DFT results

Within DFT (r2SCAN), the (100) surface of tetragonal Fe4Co5 [I4/mmm, no. 139] (8.4 Å thick film) is found to have a work function of 3.8 eV.
A (100)-cut slab of PdAg4Sn (thickness t ≈ 9 Å (ordered-cell indices)) was studied in TM (remark: doubtful), where its work function equals 4.3 eV.
The (001) surface of tetragonal Sc4AsSe4 [I4/m, no. 87] (5.4 Å thick film) was studied in BEEF-vdW, where its work function equals 3.9 eV.
The (001) surface of tetragonal Co3PtNi2 [I41/amd, no. 141] (21.0 Å thick film) was studied in SOGGA, where its work function equals 4.7 eV.
A (001)-cut slab of Ta3Mo (approximately 11 Å thick, {332} in cubic notation) was studied in HISS, where its work function equals 4.0 eV.
Within DFT (r2SCAN), the (11-20) surface of Ba2IrNiZn6 [R-3m] (13.2 Å film) is found to have a work function of 3.2 eV.
The (11-20) surface of ScAuGa [P63/mmc] (8.8 Å film) was studied in DFT (r2SCAN), where its work function equals 4.4 eV.
Within optB88-vdW, the (100) surface of Sr2Ag2Ga [C2/c] (10.0 Å film) is found to have a work function of 1.7 eV.
The (110) surface of La2ScZn [P4mm] (5.0 Å film) was studied in DFT (PBEsol), where its work function equals 3.2 eV.
Within DFT (PBEsol), the (0001) surface of trigonal Ca2IrZn6 [P-3m1, no. 164] (6.0 Å thick film) is found to have a work function of 4.2 eV.
Within HISS, a (0001)-cut slab of Ta2Nb5 (approximately 13 Å thick, {111} in cubic notation) is found to have a work function of 3.9 eV.
The (010) surface of orthorhombic Pd2Ni3GeSi3 [Amm2, no. 38] (16.1 Å thick film) was studied in DFT (PBEsol), where its work function equals 4.8 eV.
The (100) surface of tetragonal CaRuCoSi2 [I-4m2, no. 119] (8.0 Å thick film) was studied in DFT (PBEsol), where its work function equals 4.3 eV.
The (100) surface of tetragonal MoCoNi2Si5 [I-4m2, no. 119] (7.5 Å thick film) was studied in DFT (PBEsol), where its work function equals 4.6 eV.
The (110) surface of tetragonal Mn5ZnGa4 [P4/mmm, no. 123] (7.6 Å thick film) was studied in DFT (r2SCAN), where its work function equals 4.3 eV.
Within DFT (r2SCAN), the (311) surface of fcc metallic silver (12.2 Å thick film) is found to have a work function of 4.1 eV. Experimentally, Ag (Fm-3m) has a work function of 4.26 eV (pure bulk).